Calculated properties

bare TiN(100), reaction [C6H6N]* + MoOCl4 → Cl* + [C6H6N]MoOCl3 at a full inhibitor layer of aniline (bound by aniline → C6H6N* + ½ H2; 4.5 per nm²), 1.78 nm² cell, gas at 10 Pa
functional: transition-state theory on optB88-vdW//r²SCAN+rVV10
remark: not checked against measurements; an unconfirmed saddle; other bonds change too; with estimated vibrations
base-10 logarithm of the reverse rate coefficient in s⁻¹ at 400 °C: 8.7
log10 of the reaction probability at 400 °C: -3.8

clean W(110), reaction Hf(NMe2)4 → C8H23HfN4* + H* (by C-H scission; Hf(NMe2)4 = tetrakis(dimethylamido)hafnium) at a full inhibitor layer of CF3COOH (bound by CF3COOH → C2OF3* + O* + ½ H2; 3.4 per nm²), 1.48 nm² cell, gas at 10 Pa
functional: transition-state theory on rev-vdW-DF2//r²SCAN+rVV10
remark: not checked against measurements; a product has no bond to the surface, and might desorb; from a constrained structure, not a true saddle; with estimated vibrations
base-10 logarithm of the reverse rate coefficient in s⁻¹ at 250 °C: 9.3

bare Ru(0001), reaction C3H7ClSi* → C3H7* + ClSi* at a full inhibitor layer of trichloro(propyl)silane (bound by Si(nPr)Cl3 → SiC3H7Cl* + 2 Cl*; 1.3 per nm²), 1.57 nm² cell
functional: transition-state theory on r²SCAN+rVV10
remark: this method missed its lab check on layers' densities and losses; a higher saddle may lie on the way; an unconfirmed saddle; the products may lie far above their lowest places; with estimated vibrations
base-10 logarithm of the reverse rate coefficient in s⁻¹ at 250 °C: 8.4

a-Si₃N₄ surface bearing 4.3 NH₂ groups and 4.3 NH groups per nm², reaction N-H* + WCl5 → N-WCl4* + HCl, 1.16 nm² cell, gas at 10 Pa
functional: transition-state theory on HSE06-D3(BJ)//r²SCAN+rVV10
remark: r2SCAN+rVV10 missed its lab check on sticking probabilities; its edge-sharing tetrahedra may be unusually reactive; one patch of a glass that a learned potential made; other bonds change too; the slab has a lower form
base-10 logarithm of the reverse rate coefficient in s⁻¹ at 250 °C: 3.9
log10 of the reaction probability at 250 °C: 0.0

a-HfO₂ (6.7 OH/nm²), reaction O-H* + MoCl5 → O-MoCl4* + HCl at a full inhibitor layer of butylphosphonic acid (bound by BuPO3H2 + OH* → PC4H10O3* + H2O; 3.3 per nm²), less one molecule per cell,, 1.19 nm² cell, gas at 10 Pa
functional: transition-state theory on rev-vdW-DF2//r²SCAN+rVV10
remark: not checked against measurements; a product has no bond to the surface, and might desorb; from a constrained structure, not a true saddle; one patch of a glass that a learned potential made; with estimated vibrations
base-10 logarithm of the reverse rate coefficient in s⁻¹ at 400 °C: 7.5

clean Mo(110), reaction Mo(CO)6 → Mo(CO)5* + CO* at a full inhibitor layer of (dimethylamino)trimethylsilane (bound by SiMe3(NMe2) → SiC5H14N* + ½ H2; 2.0 per nm²), 1.54 nm² cell, gas at 10 Pa
functional: transition-state theory on r²SCAN+rVV10
remark: not checked against measurements; from a constrained structure, not a true saddle; the inhibitors move aside, over an unknown barrier; the rate leaves out the wait in a deeper state, so may be far too fast; the top may be a constrained point on the way into the layer; with estimated vibrations
base-10 logarithm of the reverse rate coefficient in s⁻¹ at 250 °C: -30.3
log10 of the reaction probability at 250 °C: -8.5

clean Cu(111), reaction CH3O3S* + H2O → MeSO3H + OH* at a full inhibitor layer of methanesulfonic acid (bound by MeSO3H → CH3SO3* + ½ H2; 5.4 per nm²), 1.48 nm² cell, gas at 10 Pa
functional: transition-state theory on r²SCAN+rVV10
remark: this method missed its lab check on layers' densities and losses; other bonds change too
base-10 logarithm of the reverse rate coefficient in s⁻¹ at 250 °C: 8.5
EA (Arrhenius) for volatile product desorption at 250 °C: 1.07 eV
log10 of the pre-exponential of the product desorption step in s⁻¹ at 250 °C: 17.8
log10 of the first-order rate constant for desorption of the gaseous product in s⁻¹ at 250 °C: 7.5
log10 of the reaction probability at 250 °C: -6.8

monoclinic ZrO₂(1̄11), hydroxylated (4.5 bridging OH per nm²), reaction O-H* + SiMe3(NMe2) → O-SiMe3* + HNMe2 (SiMe3(NMe2) = (dimethylamino)trimethylsilane), 1.33 nm² cell, gas at 10 Pa
functional: transition-state theory on rev-vdW-DF2//r²SCAN+rVV10
remark: this method missed its lab check on sticking probabilities
base-10 logarithm of the reverse rate coefficient in s⁻¹ at 250 °C: -0.8
log10 of the reaction probability at 250 °C: -7.0